Calculated properties

Mo1 O6 W1 in Pmm2, #25, +1% biaxial strain in the (010) plane
functional: DFT-PBEsol
first-shell Mo bond distance (max.): 1.917 Å
out-of-plane strain ε_⊥ for the (010) orientation: -0.359 %

Mo3 Re1 S8 in Pmm2, #25, +0.5% uniaxial strain along [001]
functional: PBE+D3(BJ)
first-shell Mo bond distance (max.): 2.443 Å
strain averaged over the two transverse directions: -0.087 %